First-principles data

Crystal  Symmetry  Case  Method  Computed band gap Eg [eV]
LiC  Immm, orthorhombic  biaxially strained by -0.8% in the (001) plane  PBE0  5.24